First-principles data

When TaRu6N7 in R-3 is calculated with DFT (PBEsol), the volumetric mass density is 10.60 g cm⁻³, the avg. NN distance rNN is 2.023 Å, the lattice parameter a is 7.416 Å, the unit cell dimension c is 8.739 Å and the average Ru-site bond length (6 nearest neighbors) is 2.187 Å.

We ran DFT (PBEsol) on a two-dimensional structure of ZrSnSe4 (constrained to the ZrSnS4 lattice) and found that its mean density of states in a window of roughly ±0.2 eV centred on EF is 0.202 states/eV per atom.

We ran PW91 on Pb2ZrNbO6 in P4/mmm (uniaxially strained by +1% along [001]) and found that its mean density of states in a window of roughly ±0.2 eV centred on EF is 0.331 states/eV per atom.

We ran GW (G0W0@PBE) on HfZrO4 (HZO) in Pc and found that its theoretical min. direct gap is 5.429 eV.